Calculated properties

crystal & symmetry & case & method & calculated band gap Eg [eV] \\
\hline
NbV2Si6 & C222 & at 4 GPa & PBE & 0.00 \\